With r2SCAN meta-GGA, we obtain for Y3OsO7 (C2221) an average volume of yttrium atoms by Bader partitioning of 12.3 Å³, an average volume of osmium atoms by Bader partitioning of 11.1 Å³ and an average volume of oxygen atoms by Bader partitioning of 13.5 Å³.
With r2SCAN meta-GGA, we obtain for ScMnC2 (P63/mmc) an average volume of scandium atoms by Bader partitioning of 9.6 Å³, an average volume of manganese atoms by Bader partitioning of 9.9 Å³ and an average volume of carbon atoms by Bader partitioning of 11.5 Å³.